Relaxed structures from a DFT study of N on O's site near the interface of amorphous HfO2 on amorphous In3GaZn2O8

They can include metastable forms and reference structures, such as a clean host or a free molecule. Learned potentials proposed many of the starting structures, and made any amorphous part.

A periodic cell (Ga10Hf40In30NO159Zn20, net moment 1 μB), relaxed in r2SCAN:
260
Lattice="11 0 0 0 11 0 0 0 26.6804" pbc="T T T"
O 4.348 5.727 0.329
In 1.723 9.245 0.274
O 5.061 0.002 0.521
Ga 0.843 4.073 0.747
O 3.473 8.25 0.728
O 10.511 5.383 0.918
In 9.63 1.826 0.958
Zn 5.058 1.872 1.074
O 0.406 7.774 1.131
O 6.998 5.295 1.437
Zn 6.908 7.392 1.435
O 7.424 9.638 1.481
O 8.857 7.331 1.601
In 9.622 9.38 1.805
O 0.577 2.606 1.921
O 0.706 10.195 1.924
In 1.869 0.942 2.002
O 1.939 5.035 2
In 4.853 9.494 1.958
In 3.657 6.49 2.107
Zn 7.22 0.413 2.252
In 8.879 5.252 2.34
O 3.558 2.157 2.405
Ga 0.732 6.446 2.411
O 9.234 0.395 2.486
O 6.405 2.261 2.519
Zn 5.921 4.109 2.461
O 9.129 3.186 2.772
O 5.378 7.597 2.767
O 3.125 10.399 2.954
Zn 3.016 3.784 3.311
O 2.12 7.324 3.301
O 4.59 5.006 3.477
O 5.788 10.699 3.528
O 10.513 5.894 3.673
In 1.553 9.229 3.75
Zn 4.262 0.866 3.802
O 10.275 9.077 3.907
Zn 7.735 2.407 3.976
In 10.975 3.397 3.983
O 7.893 5.604 4.242
O 0.672 1.283 4.262
In 9.942 0.117 4.53
In 5.764 6.561 4.665
In 9.239 7.359 4.675
O 1.851 3.892 4.827
O 7.277 8.074 4.867
O 8.004 0.676 4.953
In 6.63 9.926 5.304
O 3.481 1.36 5.44
O 7.057 3.066 5.692
O 9.796 3.663 5.662
O 3.851 6.881 5.733
O 1.853 9.189 5.817
Ga 8.079 4.63 5.857
In 1.522 1.282 6.221
In 2.613 5.236 6.235
O 4.726 9.697 6.327
O 6.303 5.471 6.352
O 10.675 0.074 6.538
O 9.89 7.95 6.551
Ga 3.377 8.428 6.599
Ga 4.225 0.411 6.841
Zn 5.485 3.562 6.858
In 7.61 1.39 6.99
Zn 0.295 9.201 6.981
O 7.466 10.307 7.173
O 5.538 1.544 7.389
O 3.809 4.183 7.516
O 8.789 5.336 7.454
O 1.004 5.553 7.461
In 10.55 4.011 7.685
O 2.698 0.355 7.839
O 0.827 2.303 7.947
Ga 9.124 7.087 7.941
O 9.049 2.326 8.111
Zn 6.431 6.033 8.15
O 2.949 8.081 8.402
In 10.311 0.591 8.594
O 6.348 4.027 8.782
O 7.528 7.577 8.752
O 0.522 9.768 8.873
Zn 1.407 6.7 8.988
In 7.018 9.707 9.085
O 10.391 7.033 9.279
Zn 5.372 1.274 9.399
Zn 2.093 2.043 9.39
In 2.626 9.931 9.468
O 7.227 0.953 9.593
In 4.347 4.434 9.566
O 4.849 10.353 9.604
O 9.093 10.014 9.735
In 8.027 3.368 9.758
O 10.057 4.269 9.814
O 5.334 6.381 9.761
O 3.981 2.429 9.896
O 2.68 5.644 10.197
Ga 10.527 8.793 10.281
O 10.364 1.259 10.557
O 2.251 0.517 10.741
In 3.76 7.359 10.684
O 1.304 7.925 10.727
Ga 9.8 5.935 10.8
In 7.004 7.081 11.043
O 6.581 9.1 11.119
In 8.449 0.504 11.244
O 1.648 3.021 11.186
O 8.008 5.287 11.189
O 9.167 7.684 11.345
In 10.615 3.085 11.643
O 3.468 9.145 11.624
Ga 5.091 10.124 11.582
N 8.383 2.624 11.76
Zn 0.718 0.405 11.867
In 3.554 1.941 11.948
O 4.071 4.083 12.075
In 2.064 4.853 12.094
O 10.841 9.689 12.081
O 5.426 0.891 12.211
O 10.884 5.27 12.184
O 5.261 6.825 12.453
In 1.4 8.357 12.79
Zn 8.157 4.195 12.926
O 8.041 10.616 13.048
In 9.154 8.78 13.14
O 10.806 1.54 13.171
Ga 5.02 5.152 13.2
O 2.288 6.496 13.433
O 2.613 1.001 13.575
O 6.456 4.17 13.745
O 5.191 9.857 13.658
O 1.238 3.912 13.942
O 10.718 7.57 13.934
O 7.684 7.628 13.992
Zn 5.832 8.031 13.95
Hf 6.374 0.411 14.205
O 9.28 4.655 14.415
Hf 0.097 5.657 14.4
Zn 3.389 10.38 14.363
Zn 9.796 0.743 14.713
Hf 1.205 2.052 14.704
O 2.269 8.78 14.713
O 4.361 5.319 14.953
O 5.235 1.956 15.056
O 8.087 0.447 15.389
Hf 3.137 6.969 15.379
O 0.494 10.954 15.376
Zn 8.316 6.717 15.525
O 10.454 2.437 15.695
Hf 5.856 3.92 15.724
O 4.902 7.982 15.665
O 1.546 5.844 15.957
O 2.491 2.432 16.226
O 5.849 10.776 16.157
O 7.526 2.828 16.344
O 10.048 5.997 16.27
O 3.117 10.773 16.305
Hf 9.29 3.911 16.42
O 6.984 5.465 16.365
Hf 1.379 9.753 16.664
Hf 4.364 1.257 16.826
O 7.66 7.964 17.016
Hf 5.822 8.946 17.186
Hf 7.807 0.948 17.315
O 4.731 3.426 17.318
O 2.523 7.849 17.319
O 10.822 8.322 17.382
O 0.126 4.119 17.626
Hf 0.653 6.453 17.707
O 9.495 10.704 17.651
Hf 2.003 3.341 17.92
O 8.631 4.658 18.216
O 5.959 1.292 18.302
O 9.234 2.081 18.282
Hf 7.088 6.034 18.334
Hf 9.046 8.828 18.319
O 5.319 7.397 18.415
O 4.506 9.904 18.527
O 7.237 10.043 18.509
O 1.302 10.684 18.474
O 3.378 1.923 18.669
O 2.198 5.179 18.759
O 0.9 2.138 19.131
Hf 10.489 0.567 19.238
Hf 3.603 8.152 19.347
Hf 5.255 3.021 19.429
Hf 10.041 3.681 19.447
O 5.992 4.841 19.353
O 10.679 5.876 19.526
O 8.354 7.205 19.479
O 1.476 7.714 19.737
O 10.018 9.497 19.992
Hf 5.916 10.708 20.03
Hf 2.515 0.678 20.067
O 6.833 2.447 20.504
O 4.527 1.04 20.717
O 9.833 1.941 20.727
O 8.713 4.513 20.745
Hf 1.527 5.78 20.662
O 3.626 6.604 20.669
O 2.729 9.703 20.721
O 5.109 9.053 20.919
O 0.655 0.184 21.007
O 4.297 3.695 21.133
O 0.49 3.993 21.051
Hf 9.294 6.361 21.142
Hf 0.71 9.08 21.189
O 7.351 10.674 21.383
O 2.312 1.926 21.706
O 0.101 6.985 21.898
Hf 7.491 3.481 22
Hf 0.334 2.142 22.083
O 8.027 7.623 22.094
Hf 4.405 5.494 22.208
O 6.417 5.203 22.391
Hf 4.156 2.147 22.642
O 2.268 5.638 22.55
Hf 3.918 9.131 22.579
Hf 8.209 9.537 22.669
O 1.969 8.564 22.819
O 10.223 9.409 22.798
O 4.199 0.029 23.113
O 8.863 5.376 23.097
O 6.192 2.355 23.26
O 8.892 2.614 23.292
O 4.812 7.365 23.28
O 4.04 4.051 23.618
O 0.613 0.666 23.733
O 0.441 3.243 23.82
Hf 7.262 6.59 23.806
Hf 1.354 6.872 23.833
O 7.277 8.651 24.273
O 8.616 10.923 24.268
Hf 9.732 4.199 24.545
O 3.218 1.834 24.558
Hf 7.521 1.709 24.694
Hf 10.511 10.246 24.696
O 6.135 0.185 24.933
O 10.934 5.906 24.911
O 3.749 9.194 24.859
O 5.762 5.785 25.002
O 2.805 6.301 25.06
O 0.589 8.501 25.245
Hf 4.127 0.114 25.259
Hf 1.181 1.887 25.277
O 8.059 3.506 25.514
O 8.399 6.271 25.509
Hf 3.871 4.302 25.59
Hf 4.489 7.375 25.588
Hf 7.286 9.882 26.082
O 10.846 0.56 26.211
O 10.61 3.117 26.204
O 9.294 9.142 26.226
O 5.309 3.132 26.338
O 2.18 3.504 26.288
Zn 6.77 4.691 26.309
Hf 10.032 7.106 26.359
O 2.386 0.304 26.515
O 6.04 8.284 26.567
O 7.924 0.957 26.662

A periodic cell (Ga10Hf40In30NO159Zn20, charge +1), relaxed in r2SCAN:
260
Lattice="11 0 0 0 11 0 0 0 26.6804" pbc="T T T"
In 1.712 9.262 0.245
O 4.343 5.755 0.322
O 5.056 0.015 0.51
Ga 0.833 4.087 0.726
O 3.459 8.278 0.728
In 9.617 1.835 0.926
O 10.503 5.4 0.893
Zn 5.055 1.877 1.083
O 0.392 7.796 1.124
O 6.991 5.307 1.419
Zn 6.896 7.395 1.406
O 7.401 9.664 1.479
O 8.843 7.348 1.597
In 9.611 9.393 1.771
O 0.595 2.616 1.905
O 0.704 10.22 1.896
In 1.891 0.956 1.987
O 1.937 5.066 1.953
In 4.854 9.526 1.961
In 3.638 6.525 2.092
Zn 7.208 0.416 2.291
In 8.876 5.254 2.309
Zn 5.9 4.128 2.44
Ga 0.718 6.455 2.392
O 9.235 0.407 2.45
O 3.581 2.151 2.456
O 6.43 2.285 2.476
O 9.153 3.195 2.727
O 5.371 7.624 2.741
O 3.128 10.419 2.964
Zn 3.016 3.816 3.257
O 2.095 7.327 3.314
O 4.582 5.042 3.457
O 10.496 5.903 3.646
O 5.771 10.713 3.563
In 1.53 9.245 3.687
Zn 4.229 0.859 3.895
Zn 7.749 2.466 3.915
In 0.006 3.371 3.948
O 10.265 9.089 3.879
O 7.879 5.625 4.21
O 0.731 1.257 4.25
In 9.956 0.139 4.463
In 5.745 6.614 4.621
In 9.214 7.375 4.601
O 1.842 3.982 4.749
O 8.005 0.699 4.875
O 7.273 8.111 4.856
In 6.629 9.947 5.335
O 3.58 1.296 5.61
O 6.995 3.118 5.617
O 9.748 3.624 5.582
O 3.823 6.989 5.674
Ga 8.037 4.663 5.822
O 1.836 9.404 5.765
In 2.59 5.33 6.14
In 1.592 0.975 6.202
O 6.297 5.558 6.313
O 10.619 0.012 6.479
O 9.887 7.823 6.514
Ga 3.333 8.533 6.548
O 4.79 9.706 6.459
In 7.65 1.453 6.83
Zn 5.444 3.601 6.835
Zn 0.233 9.132 6.917
Ga 4.351 0.416 7.085
O 7.507 10.384 7.209
O 3.768 4.277 7.442
O 0.988 5.542 7.412
O 5.657 1.624 7.512
In 10.647 3.92 7.517
O 8.782 5.188 7.482
O 0.87 2.191 7.849
Ga 9.15 6.948 7.912
O 2.751 0.218 7.959
O 9.042 2.299 8.058
Zn 6.197 6.155 8.097
O 2.76 8.094 8.255
In 10.287 0.59 8.517
O 6.226 4.183 8.688
O 7.546 7.478 8.713
O 0.355 9.733 8.811
Zn 1.425 6.702 8.948
In 7.031 9.543 9.059
Zn 2.208 1.847 9.244
O 10.395 7.048 9.278
In 8.048 3.704 9.462
In 4.214 4.478 9.508
Zn 5.675 1.535 9.556
In 2.439 9.733 9.564
O 5.274 10.616 9.588
O 10.115 4.341 9.658
O 3.999 2.449 9.836
O 5.242 6.414 9.818
O 8.937 10.157 9.784
O 7.35 1.966 10.342
O 2.599 5.701 10.258
Ga 10.411 8.849 10.268
O 10.546 1.201 10.458
O 2.278 0.461 10.709
O 1.228 8.122 10.739
Ga 9.838 5.976 10.808
In 7 6.919 11.03
In 3.782 7.196 11.142
O 6.546 8.922 11.111
O 1.707 3.009 11.178
O 8.11 5.121 11.188
In 8.602 0.653 11.333
In 10.689 3.147 11.263
O 9.11 7.681 11.318
O 3.58 9.187 11.398
Ga 5.189 10.143 11.487
Zn 0.76 0.434 11.911
In 3.513 1.911 11.879
O 4.047 4.057 12.092
O 10.694 9.776 12.104
In 2.052 4.814 12.175
O 10.928 5.337 12.158
O 5.324 0.883 12.262
O 5.398 6.704 12.538
N 9.313 2.271 12.6
In 1.232 8.363 12.813
O 7.833 10.605 12.968
Zn 8.227 3.804 13.118
In 9.018 8.828 13.101
Ga 5.067 5.024 13.233
O 2.579 6.652 13.177
O 10.456 1.5 13.273
O 2.323 0.964 13.443
O 5.084 9.828 13.648
O 6.472 4.016 13.774
O 10.62 7.546 13.896
O 1.135 3.93 13.96
Zn 5.824 8.053 13.96
O 7.662 7.665 14.054
Hf 6.277 0.378 14.195
Zn 3.271 10.41 14.287
Hf 10.944 5.641 14.414
O 9.167 4.716 14.523
Hf 1.097 2.076 14.748
O 2.197 8.772 14.662
O 4.333 5.277 14.945
Zn 9.757 0.616 14.999
O 5.137 1.931 15.079
Hf 3.135 6.991 15.313
O 7.99 0.388 15.407
O 0.494 10.954 15.382
Zn 8.258 6.695 15.553
O 10.377 2.429 15.733
O 4.881 7.957 15.668
Hf 5.796 3.885 15.764
O 1.481 5.931 15.83
O 2.403 2.426 16.202
O 3.07 10.763 16.24
O 5.776 10.754 16.169
O 10.002 6.014 16.329
O 7.465 2.801 16.374
O 6.934 5.434 16.396
Hf 9.218 3.912 16.494
Hf 1.37 9.724 16.696
Hf 4.319 1.205 16.846
O 7.62 7.952 17.034
Hf 5.791 8.941 17.191
Hf 7.75 0.939 17.337
O 4.643 3.406 17.334
O 2.492 7.862 17.266
O 10.799 8.329 17.383
O 0.114 4.125 17.611
O 9.464 10.709 17.635
Hf 0.638 6.452 17.678
Hf 1.994 3.336 17.925
O 5.918 1.282 18.316
O 9.202 2.09 18.275
O 8.593 4.662 18.259
Hf 9.02 8.823 18.32
Hf 7.041 6.046 18.354
O 5.288 7.402 18.428
O 4.461 9.919 18.509
O 7.205 10.041 18.509
O 1.279 10.681 18.472
O 3.333 1.888 18.661
O 2.179 5.194 18.72
O 0.869 2.143 19.123
Hf 10.46 0.574 19.235
O 5.945 4.836 19.347
Hf 5.216 3.014 19.443
Hf 3.586 8.164 19.371
Hf 10.038 3.685 19.46
O 10.667 5.886 19.51
O 8.33 7.209 19.482
O 1.469 7.727 19.72
O 9.99 9.506 19.982
Hf 5.881 10.708 20.033
Hf 2.485 0.679 20.085
O 6.811 2.46 20.495
Hf 1.514 5.789 20.648
O 4.502 1.052 20.716
O 9.812 1.948 20.719
O 3.603 6.597 20.661
O 2.701 9.713 20.729
O 8.716 4.514 20.76
O 5.066 9.046 20.9
O 0.622 0.189 21.002
O 0.486 3.997 21.037
O 4.261 3.701 21.133
Hf 9.278 6.369 21.142
Hf 0.684 9.083 21.187
O 7.315 10.677 21.377
O 2.286 1.927 21.71
O 0.089 6.994 21.878
Hf 7.468 3.492 21.995
Hf 0.307 2.145 22.088
O 8.008 7.631 22.086
Hf 4.385 5.503 22.213
O 6.399 5.216 22.378
O 2.246 5.644 22.541
Hf 4.136 2.156 22.645
Hf 3.889 9.14 22.587
Hf 8.189 9.544 22.66
O 1.945 8.574 22.816
O 10.205 9.411 22.785
O 4.188 0.035 23.105
O 8.848 5.394 23.096
O 6.174 2.366 23.251
O 8.884 2.626 23.274
O 4.787 7.379 23.275
O 4.024 4.06 23.62
O 0.598 0.675 23.72
O 0.429 3.254 23.812
Hf 7.248 6.604 23.803
Hf 1.341 6.876 23.828
O 8.606 10.934 24.244
O 7.261 8.665 24.263
O 3.202 1.836 24.546
Hf 9.718 4.208 24.533
Hf 7.513 1.714 24.677
Hf 10.494 10.255 24.681
O 6.122 0.196 24.917
O 10.918 5.915 24.899
O 3.72 9.207 24.857
O 5.745 5.797 24.99
O 2.79 6.313 25.057
O 0.568 8.507 25.234
Hf 4.118 0.126 25.254
Hf 1.173 1.895 25.266
O 8.046 3.515 25.498
O 8.383 6.29 25.506
Hf 3.859 4.325 25.591
Hf 4.477 7.391 25.585
Hf 7.269 9.903 26.077
O 10.839 0.566 26.195
O 10.6 3.127 26.193
O 9.276 9.158 26.216
O 2.172 3.509 26.275
Zn 6.754 4.694 26.295
Hf 10.021 7.118 26.345
O 5.284 3.151 26.352
O 2.382 0.326 26.511
O 7.921 0.964 26.63
O 6.029 8.3 26.553

A periodic cell (Ga10Hf40In30NO159Zn20, charge +1), relaxed in r2SCAN:
260
Lattice="11 0 0 0 11 0 0 0 26.6804" pbc="T T T"
In 1.715 9.264 0.246
O 4.348 5.757 0.323
O 5.062 0.016 0.509
Ga 0.836 4.089 0.726
O 3.463 8.28 0.727
In 9.62 1.837 0.926
O 10.504 5.401 0.891
Zn 5.059 1.877 1.084
O 0.397 7.797 1.123
O 6.995 5.31 1.418
Zn 6.901 7.398 1.406
O 7.404 9.667 1.48
O 8.848 7.351 1.596
In 9.615 9.395 1.771
O 0.599 2.618 1.905
O 1.941 5.071 1.948
O 0.707 10.22 1.895
In 1.892 0.957 1.992
In 4.856 9.529 1.962
In 3.641 6.528 2.092
Zn 7.214 0.418 2.297
In 8.88 5.257 2.308
O 9.241 0.409 2.449
Zn 5.903 4.13 2.438
Ga 0.722 6.457 2.393
O 3.584 2.15 2.456
O 6.436 2.288 2.471
O 9.158 3.197 2.724
O 5.373 7.627 2.738
O 3.13 10.419 2.965
Zn 3.019 3.817 3.252
O 2.098 7.329 3.316
O 4.584 5.044 3.453
O 10.5 5.906 3.644
O 5.771 10.717 3.562
In 1.531 9.246 3.688
Zn 4.228 0.861 3.899
Zn 7.753 2.473 3.91
In 0.008 3.371 3.949
O 10.269 9.091 3.877
O 0.736 1.256 4.25
O 7.884 5.628 4.207
In 9.958 0.14 4.464
In 5.748 6.619 4.617
In 9.217 7.378 4.598
O 1.844 3.987 4.739
O 7.276 8.116 4.845
O 8.006 0.704 4.864
In 6.628 9.949 5.331
O 3.585 1.292 5.616
O 6.994 3.123 5.608
O 9.75 3.628 5.583
O 3.826 6.996 5.668
Ga 8.039 4.666 5.821
O 1.836 9.411 5.765
In 2.588 5.339 6.127
In 1.597 0.966 6.203
O 6.298 5.56 6.304
O 10.619 0.011 6.479
O 9.888 7.824 6.511
Ga 3.334 8.537 6.548
O 4.795 9.706 6.467
In 7.651 1.461 6.818
Zn 5.438 3.602 6.825
Zn 0.232 9.132 6.922
Ga 4.357 0.417 7.097
O 7.514 10.393 7.194
O 3.757 4.274 7.425
O 0.987 5.547 7.399
O 5.662 1.629 7.512
In 10.655 3.921 7.518
O 8.779 5.188 7.485
O 0.873 2.186 7.846
Ga 9.141 6.953 7.907
O 2.754 0.213 7.962
O 9.038 2.302 8.051
Zn 6.185 6.159 8.086
O 2.749 8.094 8.248
In 10.287 0.599 8.517
O 6.21 4.181 8.672
O 7.531 7.5 8.683
O 0.353 9.739 8.816
Zn 1.42 6.698 8.942
In 7.027 9.561 9.039
Zn 2.206 1.843 9.245
O 10.392 7.054 9.266
In 8.05 3.726 9.437
In 4.204 4.484 9.489
Zn 5.687 1.567 9.558
O 10.146 4.329 9.648
In 2.435 9.73 9.563
O 5.283 10.644 9.582
O 3.993 2.456 9.836
O 5.216 6.43 9.792
O 8.934 10.168 9.77
O 2.586 5.691 10.256
Ga 10.41 8.853 10.268
O 7.358 1.997 10.361
O 10.537 1.214 10.459
O 2.279 0.459 10.709
O 1.233 8.119 10.738
Ga 9.831 5.985 10.791
O 8.1 5.193 11.04
In 6.989 6.943 10.983
In 3.769 7.19 11.143
O 6.552 8.941 11.096
O 1.693 2.995 11.205
In 8.592 0.645 11.321
In 10.669 3.161 11.276
O 9.122 7.705 11.311
O 3.589 9.186 11.383
Ga 5.189 10.151 11.474
Zn 0.757 0.438 11.9
In 3.511 1.913 11.88
O 4.048 4.056 12.098
O 10.697 9.778 12.103
In 2.048 4.808 12.175
O 10.911 5.332 12.156
O 5.322 0.884 12.268
O 5.408 6.701 12.524
N 9.352 2.213 12.627
In 1.223 8.359 12.813
O 7.822 10.604 12.964
In 9.014 8.828 13.097
Ga 5.088 5.019 13.22
O 2.58 6.649 13.168
O 10.473 1.448 13.292
Zn 8.219 3.542 13.356
O 2.336 0.963 13.452
O 5.08 9.82 13.647
O 6.474 4.001 13.795
O 10.615 7.54 13.897
O 1.122 3.924 13.963
Zn 5.823 8.045 13.954
O 7.664 7.686 14.081
Hf 6.272 0.367 14.193
Zn 3.269 10.403 14.284
Hf 10.932 5.635 14.412
O 9.161 4.696 14.548
Hf 1.101 2.068 14.749
O 2.199 8.764 14.658
O 4.342 5.274 14.931
Zn 9.774 0.573 15.042
O 5.143 1.93 15.096
Hf 3.136 6.986 15.304
O 7.991 0.41 15.4
O 0.515 10.942 15.395
Zn 8.252 6.688 15.562
O 10.375 2.416 15.731
O 4.881 7.95 15.67
Hf 5.778 3.894 15.786
O 1.479 5.93 15.821
O 2.406 2.412 16.206
O 3.084 10.745 16.244
O 5.785 10.748 16.172
O 10.003 6.01 16.333
O 7.467 2.815 16.377
O 6.915 5.444 16.411
Hf 9.235 3.906 16.519
Hf 1.385 9.71 16.709
Hf 4.318 1.193 16.851
O 7.623 7.952 17.044
Hf 5.794 8.936 17.19
Hf 7.75 0.946 17.335
O 4.617 3.419 17.348
O 2.494 7.854 17.264
O 10.803 8.326 17.39
O 0.128 4.123 17.614
O 9.468 10.715 17.63
Hf 0.644 6.448 17.676
Hf 2.013 3.334 17.927
O 5.922 1.288 18.313
O 9.21 2.099 18.27
O 8.599 4.668 18.27
Hf 9.024 8.827 18.323
Hf 7.045 6.05 18.365
O 5.293 7.404 18.437
O 4.467 9.92 18.51
O 7.21 10.047 18.51
O 1.287 10.676 18.479
O 3.338 1.878 18.665
O 2.186 5.196 18.721
O 0.879 2.143 19.125
Hf 10.467 0.578 19.233
O 5.95 4.834 19.353
Hf 3.595 8.165 19.381
Hf 5.219 3.013 19.451
Hf 10.05 3.688 19.469
O 10.675 5.886 19.513
O 8.339 7.214 19.489
O 1.478 7.731 19.726
O 9.996 9.513 19.982
Hf 5.886 10.708 20.034
Hf 2.49 0.678 20.093
O 6.817 2.46 20.496
Hf 1.522 5.791 20.649
O 4.51 1.053 20.72
O 9.819 1.948 20.718
O 3.611 6.596 20.665
O 2.707 9.715 20.736
O 8.726 4.514 20.767
O 5.07 9.046 20.902
O 0.625 0.191 21.005
O 0.495 3.997 21.041
O 4.264 3.701 21.138
Hf 9.285 6.371 21.147
Hf 0.689 9.085 21.189
O 7.318 10.677 21.379
O 2.291 1.928 21.716
O 0.095 6.996 21.879
Hf 7.472 3.493 21.996
Hf 0.312 2.144 22.092
O 8.013 7.632 22.089
Hf 4.391 5.504 22.22
O 6.404 5.217 22.38
O 2.251 5.646 22.543
Hf 3.893 9.142 22.592
Hf 4.141 2.157 22.65
Hf 8.193 9.546 22.661
O 1.949 8.576 22.82
O 10.21 9.411 22.785
O 4.193 0.037 23.108
O 8.853 5.398 23.1
O 6.179 2.368 23.252
O 8.89 2.627 23.273
O 4.792 7.381 23.277
O 4.029 4.061 23.623
O 0.603 0.676 23.722
O 0.435 3.255 23.814
Hf 7.253 6.606 23.806
Hf 1.345 6.878 23.83
O 8.612 10.937 24.243
O 7.265 8.668 24.264
O 3.207 1.837 24.549
Hf 9.724 4.209 24.534
Hf 7.519 1.715 24.677
Hf 10.498 10.256 24.682
O 6.126 0.199 24.916
O 10.922 5.916 24.9
O 3.725 9.209 24.858
O 5.748 5.798 24.99
O 2.794 6.315 25.058
O 0.572 8.509 25.235
Hf 4.122 0.128 25.256
Hf 1.178 1.895 25.27
O 8.05 3.517 25.496
O 8.385 6.294 25.508
Hf 3.862 4.326 25.595
Hf 4.481 7.393 25.587
Hf 7.272 9.907 26.079
O 10.844 0.566 26.196
O 10.604 3.127 26.193
O 9.28 9.161 26.216
O 2.175 3.51 26.276
Zn 6.758 4.695 26.295
Hf 10.025 7.12 26.346
O 5.287 3.153 26.355
O 2.386 0.327 26.512
O 7.926 0.966 26.628
O 6.033 8.302 26.553
